r2SCAN+D3(BJ) gives kawazulite (Bi2Te2Se) (ε_[1-100] = +1.5%, uniaxial) an average lateral strain of -0.492 %.
r2SCAN+rVV10 gives MgTlInSnS4 [I222, no. 23] a ΔHf of -0.8 eV atom⁻¹.
HSE gives Ba2AgAs [R-3m] (on the lattice of Ba2AgP) a calculated direct gap Eg,dir of 1.123 eV.
GGA-PBEsol predicts that AgInTe2O8 [C2/m, no. 12] (+3% (001) biaxial strain) (remark: doubtful: it relaxed to a cell whose proportions differ from the given one's by over 8%; without LO-TO splitting) has a highest optical phonon frequency at Γ of 779 cm⁻¹.